Crystal	Space group	Case	Method	Remark	Result
Ga₂O₃ with an amorphous structure	-	O atom (bonded to 3 Ga; 2.82 Å from the defect) at an O vacancy (charge 0; the missing O was bonded to 3 Ga; nearest metals Ga at 1.5 Å, Ga at 1.7 Å, Ga at 2.0 Å, Ga at 2.8 Å and Ga at 3.1 Å)	HSE06 on r²SCAN geometries	such values missed their lab check; a learned potential made the glass	oxygen-17 quadrupolar coupling C_Q 3.85 MHz
m-phase Hf₀.₂₅Zr₀.₇₅O₂ (P21/c) with a germanium content of 6.25% of all cations	-	fully relaxed Zr₂₃Hf₇Ge₂O₆₄ supercell, one special quasi-random structure	r²SCAN+rVV10	not checked against measurements	⟨ε∞⟩ 4.77
orthorhombic HfO₂	Pca2₁	Ta-for-Hf substitution (Ta(Hf)), most stable geometry for each charge state	DD-r²SCAN	the supercell may bias an open shell's anisotropy; not checked against measurements	biaxial strain coefficient of the formation energy, (001) plane, tensile strain positive, charge state q = 0 39 meV/%; dE_f/dε (uniaxial stress ∥ [100], tensile ε > 0, q = 0) 5 meV/%
beryllium-doped ZnO, hexagonal BN-like polymorph with planarity enforced, 8.33% cation-site doping	-	fully relaxed Zn₄₄Be₄O₄₈ supercell, one special quasi-random structure	r²SCAN+rVV10	not checked against measurements	total energy relative to the wurtzite structure 139.7 meV per formula unit
stack of Al2O3 on As-terminated In0.5Ga0.5As(001)	-	interface 1, the upper As-terminated (001) face of In0.5Ga0.5As against Al2O3	DFT-HSE06	one small model of the interface; the alloy is an ordered stand-in; this method missed its lab check	valence band edge of In₀.₅Ga₀.₅As relative to that of amorphous Al₂O₃ 4.07 eV; conduction-band discontinuity ΔEc, amorphous Al₂O₃ minus In₀.₅Ga₀.₅As 0.85 eV
a single Cu adatom on one layer of pseudomorphic Cu on Rh(111)	-	-	DFT-PBEsol	the added element's arrangement is assumed	closest Cu separation at the diffusion saddle point (lowest-barrier hop) 2.28 Å; zTS − z_top(clean) for the lowest-barrier hop 1.69 Å; Bader charge at the transition state for the most favourable hop 0.00 e; magnitude of the adatom's Hirshfeld spin moment at the transition state of the lowest-barrier hop 0.00 μB
reaction Sc(CH3NCH2)(N(CH3)2)* → Sc(N(CH3)2)* + CH3NCH2* on Al/Sc-terminated Al3Sc(111)	-	-	harmonic transition-state theory on optB88-vdW//rev-vdW-DF2	the same calculation in rev-vdW-DF2 missed its lab check on barriers	200 °C forward rate constant, log10(k/s⁻¹) 1.9; 300 °C forward rate constant, log10(k/s⁻¹) 3.8; 400 °C forward rate constant, log10(k/s⁻¹) 5.1; common logarithm of the rate constant of the back reaction in s⁻¹ per site, at 300 °C and unit coverages 6.2
diamond-cubic Ge	Fd-3m	interstitial H, net spin 1 μB at charge 0 and 0 μB at charge -1, in a metastable form at charge 0	HSE06 + one-dimensional multiphonon theory	one charge is never the lowest (negative U); from an extrapolated curve; near or past the s-wave limit, so it only shows fast capture; such values missed their lab check badly, and real capture can be far faster	direct multiphonon hole capture cross-section at 300 K, charge state -1 2.2e-13 cm²; direct multiphonon hole capture cross-section at 150 K, charge state -1 5.4e-13 cm²; direct multiphonon hole capture cross-section at 450 K, charge state -1 1.3e-13 cm²; direct multiphonon rate coefficient for hole capture at T = 300 K into the defect with initial charge q = -1 4.1e-06 cm³/s; activation energy of the hole capture cross section near 300 K for charge state -1 -0.03 eV
Ge_Ti substitutional defect in amorphous TiN	-	sample mean, one value per site	DFT-r2SCAN	not checked against measurements; a learned potential made the glass; some hops differ from the host atom's; some hops don't start from their lowest state; sites were chosen for an easy hop of the host's atom	binding energy to a neighboring Ti vacancy (positive = attractive) 0.17 eV; Ea(vacancy hop) − Ea(Ti self-hop), from barrier difference minus vacancy binding -0.67 eV
breakup of the free GeH₃(OH)⁻ ion into separated GeH₃ and OH⁻ fragments	-	-	ωB97M-V//ωB97X-D3(BJ)	not checked against measurements; the ion is at best metastable	dissociation energy D_0 1.77 eV
otherwise H-covered 4H-SiC(000-1) with bilayer steps	-	reaction C2H2(g) → C2H2* (addition to dangling bonds; one C atom bonds to each site) at an atom of a step's edge and a top atom bonded to it (bare Si and bare C), 2.62 nm² cell	ωB97M-V//r²SCAN+rVV10	not checked against measurements	energy of adsorption before reaction, with negative values for bound states -0.44 eV; reaction energy from separated reactants to product -2.81 eV
Ni/Si-terminated NiSi(111) with one Si atom 2.5 Å below the surface replaced by Cu	-	indexed with b < a < c	rev-vdW-DF2	this method missed its lab check on pure metals; run without spin, though it may be magnetic	E_f(Cu_Si) with respect to solid Cu and Si 1.36 eV; solute segregation energy (zero at the corresponding site 4.9 Å deep, negative where this site is more stable) 0.13 eV
isolated O⁰–Cr⁰ atom pair	-	lowest-energy electronic solution found, vs. two non-interacting atoms	scalar-relativistic CCSD(T)	not checked against measurements	E_int at R = 0.4 Å 816.2 eV; E_int at R = 0.45 Å 591.2 eV; E_int at R = 0.5 Å 426.6 eV; E_int at R = 0.6 Å 220.4 eV; E_int at R = 0.7 Å 116.5 eV; E_int at R = 0.8 Å 63.66 eV
gaseous B(O)H	-	name: hydridooxoboron	ωB97M-V without VV10//ωB97X-D3(BJ)	not checked against measurements	average static electronic dipole polarizability 2.51 Å³
zinc-blende Si₀.₅Ge₀.₅	-	Mn at an interstitial site (Mnᵢ), alloy with ordered site occupancy, spin-only moment 4 μ_B at charge state +1, 3 μ_B at charge state 0	DFT-r2SCAN	the spin is unsure; this method missed its lab check	(1+/0) CTL above the VBM 0.50 eV; (1+/0) CTL below the CBM 0.27 eV
AlN(0001) with NH₂ on three of every four top Al atoms and NH₃ on the fourth, with adsorbed AlCl₃	-	associative (non-dissociative) adsorption at 1.00 nm⁻²	ωB97M-V//r²SCAN+rVV10	not checked against measurements; the slab has an unscreened polarization field	adsorption energy E_ads, with ½ E(Al₂Cl₆) as the adsorbate reference -1.84 eV
reaction Ti(N(CH3)2)3(Cp)* → Ti(CH3NCH2)(N(CH3)2)2(Cp)* + H* on Al-terminated Al3Ti(110)	-	-	r²SCAN+rVV10//rev-vdW-DF2	the same calculation in rev-vdW-DF2 missed its lab check	forward barrier Ea,fwd, referenced to the adsorbed reactant 1.27 eV; apparent activation barrier, referenced to the gas-phase reactant 0.08 eV
clean (100)-oriented tungsten surface	-	one impact of a neutral 8 eV He atom, perpendicular impact on a slab at 0 K, lateral offsets of 1.65 and 1.80 Å from two uppermost W atoms, depth positive below the highest host atom and negative above	r²SCAN molecular dynamics	one trajectory, not a mean	kinetic energy (KE) of the substrate atoms at a simulation time of 22.4 fs 0.21 eV; kinetic energy (KE) of the substrate atoms at a simulation time of 28.7 fs 0.53 eV; kinetic energy (KE) of the substrate atoms at a simulation time of 33 fs 0.57 eV; kinetic energy (KE) of the substrate atoms at a simulation time of 36.7 fs 0.55 eV; kinetic energy (KE) of the substrate atoms at a simulation time of 43.8 fs 0.45 eV; kinetic energy (KE) of the substrate atoms at a simulation time of 47.3 fs 0.39 eV
cubic TaN	Fm3̄m	fully relaxed (001)[110] shear deformation	DFT-PBEsol	the same calculation in r2SCAN missed its lab check; in r2SCAN the structure is unstable, or nearly so, even before it's strained; another distortion may set in much earlier; earlier instabilities weren't tested	ideal shear strength (first maximum of the true stress) 28.3 GPa
bare (111)-oriented iridium surface	-	C atom (in C6H18HfN3; bonded to 3 H and N; C-N 1.47 Å; one of 5 alike) of the adsorbed product of the step Hf(NMe2)4 → Hf(NMe2)3* + NMe2*, 0.98 nm⁻² coverage	r²SCAN+rVV10	the product may have lower forms	internuclear distance of the carbon-hydrogen bond 1.10 Å; height above the topmost non-hydrogen atom of the adsorbate-free surface 2.9 Å
Al(iPr2AMD)(CH₃) adsorbed on CoAl(110) with mixed Al–Co termination	-	iPr-amd: N,N'-diisopropylacetamidinate	rev-vdW-DF2	some starts fell apart, so it may be short-lived	net charge of the adsorbed species by Bader analysis 0.42 e; work function change upon adsorption at one adsorbate per 1.6 nm² -0.98 eV; highest unscaled harmonic adsorbate frequency ω_max 3035 1/cm
Si-Si bond cleavage in Si(SiH₃)₂(OH)-SiH₃ (a cluster model of silicon) by F⁻ in aqueous solution	-	associative attack at 1 molar etchant, with 4 more water molecules included explicitly	LC-ωPBE-D3(BJ)/SMD//B3LYP-D4	this method missed its lab check	activation free energy at 25 °C (largest rise from the reactants or any earlier minimum) 88.1 kJ/mol; per-bond log10 TST rate (rate in s⁻¹) for 1 M etchant at T = 25 °C -2.6
ethyl mercaptan (C2H5SH) on a bare (110)-oriented RuO₂ substrate	-	associative (non-dissociative) adsorption at 0.85 nm⁻²	rev-vdW-DF2	the same calculation in r2SCAN+rVV10 missed its lab check; at best metastable, as a reacted form is lower in r2SCAN+rVV10	adsorption energy (negative if bound) -1.84 eV
Ti(C6H6)2 adsorbed on Si-terminated TiSi(210) (axes b < c < a)	-	-	optB88-vdW//rev-vdW-DF2	the same calculation in rev-vdW-DF2 missed its lab check	adsorption energy E_ads (negative = bound) -1.11 eV; reaction energy of formation from solid titanium, gaseous CH₄ and gaseous H₂ 11.40 eV
beta-Si₃N₄	P6₃/m	vacancy–Al defect pair (V(N)–Al(Si)), charge -1, spin 1/2, on the N site with 3 Si at a mean 1.73 Å, about Cs symmetry, nucleus: Si with 3 N at 1.75 to 1.76 Å, 3.02 Å from the atom with the most spin	DD-PBE0 on HSE06 geometries	the isotropic part lacks core polarization	²⁹Si isotropic hf coupling (Axx + Ayy + Azz)/3 -572 MHz; ²⁹Si anisotropic hyperfine parameter b (with A∥ = a + 2b) -31.2 MHz
isolated Cu_ad on pseudomorphic Cu_2ML/Co(0001)	-	-	RPBE	the same calculation in r2SCAN+rVV10 missed its lab check on metal adatoms; the added element's arrangement is assumed	energy of adsorption from the free atom (negative for stable adsorption) -2.286 eV
isolated Be⁰–Al⁰ atom pair	-	lowest-energy electronic solution found, vs. two non-interacting atoms	scalar-relativistic CCSD(T)	not checked against measurements	E_int at R = 2 Å 0.135 eV; E_int at R = 2.2 Å -0.329 eV
organosilicate glass (SiCOH) with CH3/Si = 2/3 (Si₂₇C₁₈O₄₅H₅₄ model)	-	reaction Si-CH3 + NH3 → Si-NH2 + CH4 of one molecule with one Si-CH3 bond, attack on Si bonded to 3 O and 1 C, cleaving one 1.83 Å bond to C that carries 3 H and 1 Si, at 110°, 110° and 113° to that bond, site chosen for low TS energy	PBE0-D3(BJ) on r²SCAN+rVV10 geometries	the glass is a bond-switching model	calculated band gap at Γ of the host cell before the molecule is added 7.91 eV; calculated cell bandgap at the Γ point with the molecule adjacent, prior to reaction 7.09 eV; calculated Γ-point band gap of the cell at the transition state 5.59 eV; calculated cell bandgap at the Γ point after the reaction 6.90 eV
electron-attachment-induced NH₂ loss from gas-phase As(NH₂)₂ giving As(NH₂)⁻	-	-	PBE0-D3(BJ)//ωB97X-D3(BJ)	not checked against measurements	thermodynamic energy threshold E_thr at 0 K 2.13 eV
O migration along the Ti-terminated Rh(111)/TiN(111) coincidence interface	-	periodic interface cell with 16:13 surface cells, 13.9° between the lattices, TiN strain -0.4% × -0.4%	DFT-PBEsol	the same calculation in r2SCAN missed its lab check; an idealized interface	substitutional oxygen energy relative to the most stable oxygen state there 0.68 eV; ΔE(O_i) relative to the most stable O state there 0.00 eV
polar orthorhombic (Pca21) ZrO₂ with In on 12.5% of the cation sites and Nb on 12.5% of the cation sites	-	no applied stress, Zr₂₄In₄Nb₄O₆₄ quasirandom supercell (one configuration), homogeneous reversal via polar-spacer layer interchange	r²SCAN+rVV10	this method missed its lab check; real films switch at far lower fields	Ec,int from the path's maximum slope, forward direction 8.3 MV/cm; intrinsic coercive field from the maximum slope of the switching path, backward 8.7 MV/cm
the aqueous conversion of [Ce(HO2)2(H2O)5]⁺ (distorted tricapped trigonal prismatic, doublet, ligand bound by 2 O and 2 OH, protonated at coordinated O ×2) to [Ce(HO2)2(H2O)5]⁺ (dodecahedral, doublet, ligand bound by 2 O and 1 OH, protonated at O and coordinated O)	-	ligand, in any protonation state: peroxide	r²SCAN-D4/SMD//B3LYP-D4 with no outer waters	not checked against measurements; Ce's f orbital was held fixed, which can move it by several kJ/mol	standard Gibbs free energy change at 25 °C 11.6 kJ/mol